DFT results

Task: estimate the r2SCAN+rVV10 result for alpha-silver gallium oxide.
Answer: elastic modulus C$_{33}$ 465 GPa, elastic modulus C$_{44}$ 12.2 GPa and elastic modulus C$_{66}$ 85.3 GPa

Task: estimate the r2SCAN+U result for szomolnokite (FeSO$_4$·H$_2$O).
Answer: elastic modulus C$_{33}$ 68.6 GPa, elastic modulus C$_{44}$ 24.3 GPa and elastic modulus C$_{66}$ 27.9 GPa

Task: estimate the BEEF-vdW result for sodium chloride.
Answer: elastic modulus C$_{33}$ 49.4 GPa, elastic modulus C$_{44}$ 13.2 GPa and elastic modulus C$_{66}$ 13.2 GPa
Experiment gives NaCl (Fm-3m) a C44 of 12.8 GPa (cubic, single crystal, 298 K, adiabatic) and a C66 of 12.8 GPa (single crystal).

Task: estimate the BEEF-vdW result for Rb2CuCl4 (space group Cmce).
Answer: elastic modulus C$_{33}$ 22.1 GPa, elastic modulus C$_{44}$ 9.9 GPa and elastic modulus C$_{66}$ 4.7 GPa